Simulation summary

| Compound | Symmetry | Case | Theory | Remark | Result |
|---|---|---|---|---|---|
| tetragonal Rb16PdGe7Cl46 | I4/mmm, #139 | (101) surface | r²SCAN+rVV10 | - | E_surf 0.17 J m⁻² |
| trigonal calcium tin sulfide (CaSn2S2) | P-3m1, #164 | - | r²SCAN+rVV10 | - | ρ 3.84 g/cc; decomposition energy ΔE_d (compound minus competing phases) 134 meV/atom; cohesion energy 4.13 eV atom⁻¹ |
| orthorhombic intermetallic HgZn2Al2 | Immm, #71 | - | r²SCAN+rVV10 | - | majority-minus-minority spin polarisation of the current 0.00 %; RMS Fermi velocity v_F,rms 13.64 10⁵ m/s; smallest principal plasma frequency 8.06 eV; resistivity–mean free path product 8.1 10⁻¹⁶ Ω m²; resistivity times electron mean free path along the axis where the product is smallest 7.0 10⁻¹⁶ Ω m²; ρ_0λ along the worst transport axis 10.0 10⁻¹⁶ Ω m² |
| triclinic ZnHf2Zr3Ta2O16 | P1, #1 | - | r²SCAN | - | compression modulus 190 GPa |
| orthorhombic zinc tin oxide (ZnSn2O3) | Cmc2_1, #36 | - | r²SCAN with independent particles and HSE06's gap, where absorption reaches 1 per μm | by direct transitions alone, 0.31 eV above the indirect gap | photon energy at which the absorption coefficient reaches 1 μm⁻¹ 3.14 eV |
| LiAlSi7As2 | P3m1 | - | r²SCAN | - | ρ 2.75 g/cc; decomposition energy ΔE_d (compound minus competing phases) 51 meV/atom; cohesion energy 4.15 eV atom⁻¹ |
| trigonal intermetallic Sc3ZrTc8 | P3m1, #156 | - | r²SCAN | - | compression modulus 207 GPa |
| triclinic Rb5Ge2H4 | P-1, #2 | (001) surface | r²SCAN | - | E_surf 0.09 J m⁻² |
| orthorhombic MgSnAsP | I2_12_12_1, #24 | - | r²SCAN+rVV10 | - | a-axis lattice thermal conductivity at room temperature (r2SCAN, phonon BTE) 12.23 W/(m K); lattice thermal conductivity along the b axis at room temperature (BTE, r2SCAN) 12.85 W/(m K); lattice thermal conductivity along the c axis at room temperature (BTE, r2SCAN) 13.16 W/(m K); phonon mean free path at 50% cumulative lattice thermal conductivity at room temperature (BTE, r2SCAN) 203.1 nm; isotopically pure average lattice thermal conductivity at room temperature (r2SCAN, BTE) 13.14 W/(m K); 4-phonon to total scattering rate ratio for heat-carrying modes (phonon BTE, r2SCAN, 300 K) 8.9 % |
| trigonal gold (Au) | P-3c1, #165 | - | a learned potential, harmonic, on a structure that the potential relaxed and DFT didn't | - | lowest Γ-point optical phonon frequency from a machine-learned potential (negative if imaginary) 8 cm-1; ω_max(Γ) (MLIP, no LO-TO splitting) 160 cm-1; minimum phonon frequency over cell-doubling q-points with a machine-learned interatomic potential (negative values denote imaginary frequencies) 4 cm-1; most negative phonon frequency (MLIP, 0 if no imaginary modes) 0 cm-1; phonon ω_max (MLIP) 163 cm-1; MLIP-predicted mean phonon wavenumber 96 cm-1 |
| rhombohedral FeAl(BO3)2 | R32, #155 | - | r²SCAN+U | - | compression modulus 211 GPa |
| monoclinic scandium manganese cobalt silicide (ScMnCo2Si2) | P2_1/m, #11 | - | r²SCAN | - | site magnetic moment (max.) 3.58 μ_B; magnetization 0.00 T; abs(P(E_F)) 0.00 %; ferromagnetic stabilization energy relative to the lowest competing magnetic order -31 meV per magnetic atom |
| orthorhombic NaMoIO6 | P2_12_12, #18 | - | DD-r²SCANH with spin-orbit coupling | - | theoretical band-gap energy 5.49 eV |
| cubic lutetium hafnium nitride (Lu3HfN4) | Pm-3m, #221 | - | r²SCAN | - | majority-minus-minority spin polarisation of the current 0.00 %; smallest principal plasma frequency 4.99 eV; highest Drude plasma frequency along any direction 4.99 eV; resistivity–mean free path product 19.5 10⁻¹⁶ Ω m²; resistivity times electron mean free path along the axis where the product is smallest 19.5 10⁻¹⁶ Ω m²; ρ_0λ along the worst transport axis 19.5 10⁻¹⁶ Ω m² |
| rhombohedral Mo5P4Te2 | R3m, #160 | - | r²SCAN+D4 | - | decomposition energy ΔE_d (compound minus competing phases) 43 meV/atom; density of states at the Fermi level 0.33 per eV per atom |
| triclinic SrHg3B4O10 | P1, #1 | - | an optimally tuned hybrid (PBE-based) | - | tuned SR EXX fraction 28.9 %; second central moment of the Wannier function used in the tuning procedure 1.22 Å² |
| tetragonal Cs2PtTe8Se8 | P-4b2, #117 | - | HSE06 | - | theoretical direct band gap 1.32 eV |
| Cu2Au2SiSe4 | I222 | - | r²SCAN+D4 | - | shear modulus G 18 GPa; E-modulus 45 GPa |
| Na2AuP | C2/c | - | strained cells' levels (r²SCAN, without spin-orbit coupling) | - | CBM deformation potential E_def 2.8 eV |
| trigonal Co3GeSi5 | P3m1, #156 | wavelength: 555, thickness: 10 | PBEsol | - | b* component in CIE L*a*b* color space -13; CIE 1976 a,b chroma 13; α_sol (flat surface) 44 %; daylight transmittance at a film thickness of 10 nm 43 %; width of the hyperbolic energy window 0.00 eV; polarization-dependent reflectance difference (555 nm) 0 points |
| orthorhombic CdZnSbAs | P2_12_12_1, #19 | (100) surface | r²SCAN | - | E_surf 0.45 J m⁻² |
| tetragonal sodium arsenide (Na7As) | P4/mmm, #123 | - | r²SCAN | - | ρ 1.65 g/cc; decomposition energy ΔE_d (compound minus competing phases) 106 meV/atom; cohesion energy 1.47 eV atom⁻¹; density of states at the Fermi level 0.26 per eV per atom |
| orthorhombic LiLu2AgMg8S12 | F222, #22 | - | r²SCAN | - | compression modulus 76 GPa |
| tetragonal scandium silver arsenide (ScAg7As) | P4/nmm, #129 | - | r²SCAN | - | ΔH_f -0.27 eV atom⁻¹ |